First-principles data

Within LDA (VWN), BaZn2AgSi in I4mm is found to have a calculated band gap of 0.00 eV.